Crystal; Symmetry; Theory; Remark; Minimum optical phonon frequency ω_min at the Γ point (imaginary modes negative) [cm-1]
Ru3Ir2NiAl2; P4/mmm; DFT-PBEsol; -; 83.64
Rb2CdCl2Br2; I4/mmm; DFT-PBEsol; -; 41.20
ordered Cd₀.₄Zn₀.₆S₀.₂Te₀.₈; R3m, rhombohedral; DFT-PBEsol; -; 23.66
Ta5W4Cu; P4/mmm; DFT-PBEsol; -; 42.61
CdSbO2Cl; P21/m; MACE-MPA-0 (machine-learned potential); -; 66.52
ordered PbS₀.₆Se₀.₄; I4/mmm, tetragonal; MACE-MPA-0 (machine-learned potential); -; -38.91
InPdPtLa; P6₃mc, hexagonal; PET-OMAD-S (machine-learned potential); -; 46.04
GeAsSe; C2/m, monoclinic; PET-OMAD-S+D3(BJ) (machine-learned potential); -; 46.88
HgSnS₂; P-3m1, trigonal; DFT-PBEsol; -; 13.88
AuLiH₂; R-3m, rhombohedral; PET-OMAD-S (machine-learned potential); -; 230.0
Ga₅NiIr₆; Immm, orthorhombic; DFT-r2SCAN; doubtful; 79.51
AlSr₆Sb₂; P-62m, hexagonal; PET-OMat-S (machine-learned potential); -; 53.49
La₂AsSe; I4₁/amd, tetragonal; PET-OMAD-S (machine-learned potential); -; 52.32
Al₂Ni₃; Fdd2, orthorhombic; MACE-MPA-0 (machine-learned potential); -; 88.86
Cr2MnZnF8; C2/m; DFT-PBEsol; not the ground state; 60.13
PtPdNi2; R-3m; MACE-MPA-0 (machine-learned potential); -; 33.71
Al₃Ru₆Nb₂Ti; Immm, orthorhombic; DFT-PBEsol; -; 135.5
NiCoB; Fdd2, orthorhombic; DFT-PBEsol; -; 111.3
Ni₃Ir₈; C2/m, monoclinic; MACE-MPA-0 (machine-learned potential); -; 76.19
KHSe₃; P-1, triclinic; DFT-PBEsol; -; 42.60
ordered Ge₂.₅Si₁.₅C; Imm2, orthorhombic; DFT-PBEsol; -; 61.59
SnCdAsSb; Cc, monoclinic; DFT-PBEsol; -; 34.22
Ga₆YCa₂; P6/mmm, hexagonal; DFT (LDA); -; 38.58
Y₆PSe₃S₂; C2/m, monoclinic; DFT-PBEsol; -; 95.68
FePtNi; C2; SevenNet-0 (machine-learned potential); -; 48.28
AuNbSe₂; P6₃/mmc, hexagonal; DFT-PBEsol; -; 25.07
Au₃Ni₄; I4/mmm, tetragonal; DFT-PBEsol; -; 54.35
CuScBaSe₃; P2₁/m, monoclinic; PET-MAD-S 1.6 (machine-learned potential); -; 47.67
Zn₃Ni₂Hf₂; C2/m, monoclinic; DFT-PBEsol; -; 106.7
Ga₃PtSr₃Ge₂; P-62m, hexagonal; DFT-r2SCAN; -; 70.24
NiBaSi; Cmce, orthorhombic; DFT-PBEsol; -; 36.86
Ni7In3; C2/m; DFT-PBEsol; -; 83.62